Simulation summary

crystal & symmetry & case & theory & density of states within about 0.4 eV of the Fermi energy [states/eV per atom] & strain energy E$_{s}$ [meV per atom] & axial stress under uniaxial loading (tensile positive) [GPa] \\
\hline
Ag$_{3}$SbO$_{4}$ & P$\bar{4}$3n, no. 218 & uniaxial strain ∥ [110]: +1% & r2SCAN & 0.381 & 0.092 & 0.234 \\